Calculated properties

Compound	Symmetry	Case	Functional	Substitution energy [eV]
Ag4SSe	Amm2	Bi substituting for S, 1 in 4	PET-OMat-S (machine-learned potential)	1.29
Sn2SeO3	R-3m, rhombohedral	P-on-Se substitution, site fraction 1/4	r²SCAN	2.32